DFT results

TASK predicts that Ga interstitial near the amorphous Al2O3/amorphous InGa3Zn2O8 interface (6.7 Å into the amorphous InGa3Zn2O8 from interface 1, bonded to 5 O at charge +3) (remark: one site in one model; shallow levels aren't counted; includes a wider rearrangement of the stack; the defect moves or rebonds away from this site) has a q for E_VBM ≤ EF ≤ E_CBM in a-InGa3Zn2O8 of 3 e.